First-principles data

[DFT-r2SCAN] H interstitial at the coincidence-site-lattice interface between B20 CoSi(001) and Ti-terminated TiN(111), one solute per 1.15 nm² of interface, lattice-matched at 6:15 surface cells with a 0° twist, mismatch strain of 1.5% and -2.4% taken up by TiN (remark: this method missed its lab check; an idealized interface, with no sites tried inside the TiN; the host has moments that may be an artifact; the interface was relaxed in a higher electronic state; the conductor would break within itself first): Rice-Wang embrittlement energy per solute atom, signed negative for embrittlers and positive for cohesion enhancers, solute ending up on the TiN fracture surface = -1.16 eV, W_sep(segregated) − W_sep(clean) per unit area, solute on the TiN fracture surface = -0.16 J/m^2
[DFT-r2SCAN] fcc Rh Σ7 (321)[-111] symmetrical tilt boundary containing Mo, one segregated atom for every 0.81 nm² of boundary (remark: only its sign was checked against measurements; the host has moments that may be an artifact): ΔW_sep per solute atom (Rice-Wang), solute at the most stable site of either fracture surface, negative for embrittlement = -0.23 eV, change in work of separation per unit area (solute at its most stable site on either fracture surface) = -0.05 J/m^2
[RPBE] Rh(111)/bcc Ta(110) CSL heterointerface containing B, one impurity atom per 0.75 nm², near-coincidence match of 6:5 surface cells, in-plane rotation 19.5°, misfit accommodated by straining the tantalum -0.4% and -2.4% (remark: the same calculation in r2SCAN missed its lab check; an idealized interface, with no sites tried inside the Ta; the conductor would break within itself first): ΔW_sep per solute atom (Rice-Wang), solute on the Rh fracture surface, negative for embrittlement = -0.01 eV
[RPBE] S on W sites at the (211) twin boundary in C11b WSi2, one segregated atom for every 0.85 nm² of boundary (remark: not checked against measurements): change in Griffith work of interfacial separation per solute atom (Rice-Wang, negative if embrittling), solute kept at the site where cleavage finds it = -2.95 eV
[RPBE] substitutional Cl on the Si site at the CSL interface of B20-type CoSi(001) against O-terminated α-quartz SiO2(0001), one solute per 1.54 nm² of interface, lattice-matched at 8:7 surface cells with a 0° twist, mismatch strain of 2.9% and 1.8% taken up by SiO2 (remark: the same calculation in r2SCAN missed its lab check; an idealized interface, with no sites tried inside the SiO2; the partner has distorted; the host has moments that may be an artifact; the interface was relaxed in a higher electronic state; a lower, rearranged form isn't counted; the conductor would break within itself first; the fracture surfaces are metastable; the bare oxygen-rich face may have a lower form): Rice-Wang embrittlement energy per solute atom, signed negative for embrittlers and positive for cohesion enhancers, solute ending up on the CoSi fracture surface = -1.71 eV
[RPBE] Mn segregated to the coincidence interface between Cu(111) and W(110), one impurity atom per 1.11 nm², near-coincidence match of 10:8 surface cells, in-plane rotation 5.3°, misfit accommodated by straining the tungsten -0.3% and -2.3% (remark: the same calculation in r2SCAN missed its lab check; an idealized interface, with no sites tried inside the W; the conductor would break within itself first): ΔW_sep per solute atom (Rice-Wang), solute on the Cu fracture surface, negative for embrittlement = 0.28 eV
[DFT-r2SCAN] Mo substituting for Co at the Σ11 (113)[1-10] symmetric tilt grain boundary in fluorite CoSi2, one solute atom per 0.94 nm² (remark: not checked against measurements; the fracture surfaces are metastable; the host has moments that may be an artifact): change in Griffith work of interfacial separation per solute atom (Rice-Wang, negative if embrittling), solute kept at the site where cleavage finds it = 0.30 eV, change in work of separation per unit area (solute left in its as-cleaved position) = 0.05 J/m^2, ΔE_seg,surf vs substitutional site in bulk CoSi2, as-cleaved solute position, negative if bound = -1.45 eV
[DFT-r2SCAN] Ru(0001)/bcc Ta(110) CSL heterointerface containing Al, one impurity atom per 0.76 nm², near-coincidence match of 6:5 surface cells, in-plane rotation 19.5°, misfit accommodated by straining the tantalum 0.2% and -1.8% (remark: this method missed its lab check; an idealized interface, with no sites tried inside the Ta; the conductor would break within itself first): ΔW_sep per solute atom (Rice-Wang), solute on the Ru fracture surface, negative for embrittlement = -0.76 eV, solute-induced change in work of separation, with the solute on the Ru side after fracture = -0.16 J/m^2
[DFT-PBEsol] interstitial N at the coincidence interface of tetragonal MoSi2(110) with Ta-terminated WC-type TaN(0001), one solute atom per 0.71 nm², matched at 4:9 surface cells, rotated by 0.1°, TaN strained by 2.8% and 2.5% (remark: the same calculation in r2SCAN missed its lab check; an idealized interface, with no sites tried inside the TaN; the conductor would break within itself first): Rice-Wang embrittlement energy per solute atom, signed negative for embrittlers and positive for cohesion enhancers, solute ending up on the MoSi2 fracture surface = -0.01 eV
[DFT-PBEsol] W at the coincidence interface of Mo(110) with β-Si3N4(0001), one solute atom per 1.05 nm², matched at 15:2 surface cells, rotated by 19.5°, Si3N4 strained by 3.6% and 1.5% (remark: the same calculation in r2SCAN missed its lab check; an idealized interface, with no sites tried inside the Si3N4; includes a transfer of charge that parted faces wouldn't have): Rice-Wang embrittlement energy per solute atom, signed negative for embrittlers and positive for cohesion enhancers, solute ending up on the Si3N4 fracture surface = 1.77 eV
[RPBE] Ir(Mn) Σ11 (113)/[1-10] symmetric tilt grain boundary, fcc Ir host with Mn at the boundary, one segregated atom for every 0.86 nm² of boundary (remark: only its sign in r2SCAN was checked against measurements): change in Griffith work of interfacial separation per solute atom (Rice-Wang, negative if embrittling), solute kept at the site where cleavage finds it = -0.11 eV
[DFT-r2SCAN] silicon atom replacing iridium at the Σ3 [1-10](111) symmetric tilt grain boundary in IrAl of CsCl type, one segregated atom for every 0.62 nm² of boundary (remark: not checked against measurements; the fracture surfaces are metastable): change in Griffith work of interfacial separation per solute atom (Rice-Wang, negative if embrittling), solute kept at the site where cleavage finds it = -1.81 eV, change in work of separation per unit area (solute left in its as-cleaved position) = -0.47 J/m^2, ΔE_seg,surf vs substitutional site in bulk IrAl, as-cleaved solute position, negative if bound = -4.26 eV
[DFT-PBEsol] Ni at the Ru(0001)/β-Si3N4(0001) coincidence interface, one solute per 1.58 nm² of interface, lattice-matched at 25:3 surface cells with a 30° twist, mismatch strain of 2.6% and 2.6% taken up by Si3N4 (remark: the same calculation in r2SCAN missed its lab check; an idealized interface, with no sites tried inside the Si3N4; includes a transfer of charge that parted faces wouldn't have): Rice-Wang embrittlement energy per solute atom, signed negative for embrittlers and positive for cohesion enhancers, solute ending up on the Si3N4 fracture surface = 1.35 eV
[RPBE] F (interstitial) at the CoSi2(111)∥Ti(0001) coincidence interface (CoSi2 termination: Si), one impurity atom per 0.86 nm², near-coincidence match of 7:12 surface cells, in-plane rotation 10.9°, misfit accommodated by straining the titanium -2.2% and -2.2% (remark: the same calculation in r2SCAN missed its lab check; an idealized interface, with no sites tried inside the Ti; the partner has distorted; the fracture surfaces are metastable; the interface was relaxed in a higher electronic state; the conductor would break within itself first): Rice-Wang embrittlement energy per solute atom, signed negative for embrittlers and positive for cohesion enhancers, solute ending up on the CoSi2 fracture surface = -0.33 eV
[DFT-PBEsol] zirconium atom replacing aluminum at the Σ3 [1-10](111) symmetric tilt grain boundary in NiAl of CsCl type, one segregated atom for every 0.57 nm² of boundary (remark: not checked against measurements): ΔW_sep per solute atom (Rice-Wang), solute at the most stable site of either fracture surface, negative for embrittlement = -0.01 eV
[DFT-r2SCAN] grain-boundary H in fcc Cu (Σ17 symmetric tilt, (410) plane, [001] axis), one segregated atom for every 0.79 nm² of boundary (remark: only its sign was checked against measurements): ΔW_sep per solute atom (Rice-Wang), solute at the most stable site of either fracture surface, negative for embrittlement = -0.44 eV, change in work of separation per unit area (solute at its most stable site on either fracture surface) = -0.09 J/m^2
[RPBE] atom of antimony in place of silicon at the coincidence boundary between Si-terminated (111) CoSi2 and N-terminated (0001) TaN of the WC structure type, one solute per 0.86 nm² of interface, lattice-matched at 7:12 surface cells with a 10.9° twist, mismatch strain of -2.2% and -2.2% taken up by TaN (remark: the same calculation in r2SCAN missed its lab check; an idealized interface, with no sites tried inside the TaN; a lower structure may exist; the clean interface may be only metastable; the conductor would break within itself first; the fracture surfaces are metastable): Rice-Wang embrittlement energy per solute atom, signed negative for embrittlers and positive for cohesion enhancers, solute ending up on the CoSi2 fracture surface = -1.49 eV
[RPBE] B segregated at the Σ9 (114)[1-10] symmetric tilt grain boundary in bcc Mo, one segregated atom for every 0.84 nm² of boundary (remark: only its sign in r2SCAN was checked against measurements): change in Griffith work of interfacial separation per solute atom (Rice-Wang, negative if embrittling), solute kept at the site where cleavage finds it = 0.55 eV
[DFT-PBEsol] H at the Mo(110)/N-terminated wurtzite AlN(000-1) coincidence interface, one solute per 0.84 nm² of interface, lattice-matched at 6:5 surface cells with a 19.5° twist, mismatch strain of 1.4% and -0.6% taken up by AlN (remark: the same calculation in r2SCAN missed its lab check; an idealized interface, with no sites tried inside the AlN; includes a transfer of charge that parted faces wouldn't have): Rice-Wang embrittlement energy per solute atom, signed negative for embrittlers and positive for cohesion enhancers, solute ending up on the AlN fracture surface = -2.64 eV
[DFT-r2SCAN] interstitial N at the coincidence interface of Si-terminated CoSi2(111) with bcc Ta(110), one solute atom per 1.22 nm², matched at 5:8 surface cells, rotated by 24.7°, Ta strained by 0.5% and -1.5% (remark: this method missed its lab check; an idealized interface, with no sites tried inside the Ta; the conductor would break within itself first): Rice-Wang embrittlement energy per solute atom, signed negative for embrittlers and positive for cohesion enhancers, solute ending up on the CoSi2 fracture surface = 2.51 eV, W_sep(segregated) − W_sep(clean) per unit area, solute on the CoSi2 fracture surface = 0.33 J/m^2
[DFT-r2SCAN] Mn at the Cu(111)/TiN(111) coincidence interface with Ti-terminated TiN, one solute per 0.66 nm² of interface, lattice-matched at 4:3 surface cells with a 30° twist, mismatch strain of -2.4% and -2.4% taken up by TiN (remark: this method missed its lab check; an idealized interface, with no sites tried inside the TiN; the conductor would break within itself first): ΔW_sep per solute atom (Rice-Wang), solute on the Cu fracture surface, negative for embrittlement = -0.13 eV, solute-induced change in work of separation, with the solute on the Cu side after fracture = -0.03 J/m^2
[DFT-PBEsol] N segregated to the coincidence interface between Mo(110) and Ti(0001), one impurity atom per 1.05 nm², near-coincidence match of 15:14 surface cells, in-plane rotation 0.4°, misfit accommodated by straining the titanium 1.4% and -0.6% (remark: the same calculation in r2SCAN missed its lab check; an idealized interface, with no sites tried inside the Ti; the partner has distorted): ΔW_sep per solute atom (Rice-Wang), solute on the Ti fracture surface, negative for embrittlement = 0.18 eV
[RPBE] interstitial O at the coincidence interface of tetragonal MoSi2(110) with bcc Ta(110), one solute atom per 1.06 nm², matched at 3:7 surface cells, rotated by 24.7°, Ta strained by 1.4% and -3.1% (remark: the same calculation in r2SCAN missed its lab check; an idealized interface, with no sites tried inside the Ta; the conductor would break within itself first): Rice-Wang embrittlement energy per solute atom, signed negative for embrittlers and positive for cohesion enhancers, solute ending up on the MoSi2 fracture surface = 0.03 eV
[DFT-PBEsol] Si-site Cl at the (011) twin boundary in NiSi (MnP structure type), one segregated atom for every 0.66 nm² of boundary (remark: not checked against measurements): ΔW_sep per solute atom (Rice-Wang), solute at the most stable site of either fracture surface, negative for embrittlement = -3.49 eV
[DFT-PBEsol] S substituting for Si at the Σ3 (111)[1-10] symmetric tilt grain boundary in fluorite NiSi2, one solute atom per 0.88 nm² (remark: not checked against measurements): ΔW_sep per solute atom (Rice-Wang), solute at the most stable site of either fracture surface, negative for embrittlement = 0.10 eV
[DFT-PBEsol] W at the Σ7 (0001) twist boundary in hexagonal close-packed Ru, one segregated atom for every 1.33 nm² of boundary (remark: only its sign in r2SCAN was checked against measurements): ΔW_sep per solute atom (Rice-Wang), solute at the most stable site of either fracture surface, negative for embrittlement = -0.20 eV
[RPBE] As on Si sites at the (211) twin boundary in C11b MoSi2, one segregated atom for every 0.85 nm² of boundary (remark: not checked against measurements): change in Griffith work of interfacial separation per solute atom (Rice-Wang, negative if embrittling), solute kept at the site where cleavage finds it = -0.29 eV
[RPBE] interstitial F at the coincidence interface of tetragonal WSi2(110) with Si-terminated 3C-SiC(111), one solute atom per 0.71 nm², matched at 4:9 surface cells, rotated by 0.2°, SiC strained by -1.7% and -2.5% (remark: the same calculation in r2SCAN missed its lab check; an idealized interface, with no sites tried inside the SiC; includes a transfer of charge that parted faces wouldn't have): Rice-Wang embrittlement energy per solute atom, signed negative for embrittlers and positive for cohesion enhancers, solute ending up on the SiC fracture surface = -3.98 eV
[DFT-PBEsol] Sn at the coincidence boundary between Mo (110) and TiN (001), one solute per 0.84 nm² of interface, lattice-matched at 12:10 surface cells with a 26.2° twist, mismatch strain of -1.9% and -4.1% taken up by TiN (remark: the same calculation in r2SCAN missed its lab check; an idealized interface, with no sites tried inside the TiN; the fracture surfaces are metastable): ΔW_sep per solute atom (Rice-Wang), solute on the Mo fracture surface, negative for embrittlement = -2.13 eV
[DFT-r2SCAN] Al substituting for Ti at the coincidence interface of C54 TiSi2(001) with Si-terminated 3C-SiC(111), one solute atom per 0.59 nm², matched at 3:7 surface cells, rotated by 10.7°, SiC strained by 1.6% and 1%, with a the shortest axis and c the longest (remark: this method missed its lab check; an idealized interface, with no sites tried inside the SiC): Rice-Wang embrittlement energy per solute atom, signed negative for embrittlers and positive for cohesion enhancers, solute ending up on the TiSi2 fracture surface = -0.82 eV, W_sep(segregated) − W_sep(clean) per unit area, solute on the TiSi2 fracture surface = -0.22 J/m^2
[DFT-r2SCAN] interstitial C at the coincidence interface of tetragonal MoSi2(110) with Ru(0001), one impurity atom per 1.24 nm², near-coincidence match of 7:19 surface cells, in-plane rotation 4.2°, misfit accommodated by straining the ruthenium 1.6% and 1.3% (remark: this method missed its lab check; an idealized interface, with no sites tried inside the Ru; the conductor would break within itself first): ΔW_sep per solute atom (Rice-Wang), solute on the Ru fracture surface, negative for embrittlement = -1.04 eV, solute-induced change in work of separation, with the solute on the Ru side after fracture = -0.13 J/m^2
[DFT-r2SCAN] H at the Cu(111)/TaN(0001) coincidence interface with N-terminated WC-type TaN, one solute per 0.66 nm² of interface, lattice-matched at 4:3 surface cells with a 30° twist, mismatch strain of -0.6% and -0.6% taken up by TaN (remark: this method missed its lab check; an idealized interface, with no sites tried inside the TaN; the fracture surfaces are metastable): ΔW_sep per solute atom (Rice-Wang), solute on the Cu fracture surface, negative for embrittlement = -0.83 eV, solute-induced change in work of separation, with the solute on the Cu side after fracture = -0.20 J/m^2